AlB$_{4}$N$_{5}$ [R3m, no. 160], at 10 GPa / r²SCAN / volumetric strain: -2.846 %
Ga$_{2}$GeSe [I$\bar{4}$2d, no. 122], at 2 GPa / HSE06 / volumetric strain: -3.144 %
indium gallium phosphide InGaP$_{2}$ [P3m1, no. 156], at 0.5 GPa / r²SCAN / volumetric strain: -0.649 %
barium selenide BaSe$_{3}$ [P$\bar{4}$2$_{1}$m, no. 113], at 1 GPa / r²SCAN / volumetric strain: -2.802 %
Al$_{2}$AsSb [P3m1, no. 156], at 1.5 GPa / r²SCAN / volumetric strain: -2.228 %
CuAu-ordered AlAs$_{2}$Ga, at 4 GPa / r²SCAN / volumetric strain: -4.690 %
Cd$_{3}$SeTe$_{5}$Zn$_{3}$ [P3m1, no. 156], at 0.5 GPa / HSE06 / volumetric strain: -1.117 %
zirconium oxide ZrO$_{2}$ [P4$_{2}$/nmc, no. 137], at 15 GPa / r²SCAN / volumetric strain: -6.553 %
C$_{5}$P$_{4}$ [R3c, no. 161], at 1.5 GPa / r2SCAN+D3(BJ) / volumetric strain: -13.74 %
As$_{3}$Ga$_{4}$InN$_{2}$ [R3m, no. 160], at 6 GPa / r²SCAN / volumetric strain: -6.045 %
magnesium cadmium sulfide MgCdS$_{2}$ [R3m, no. 160], at 1.5 GPa / r²SCAN / volumetric strain: -2.326 %
gadolinium copper oxide GdCuO$_{2}$ [P6$_{3}$/mmc, no. 194], at 3 GPa / GGA-PBEsol / volumetric strain: -2.353 %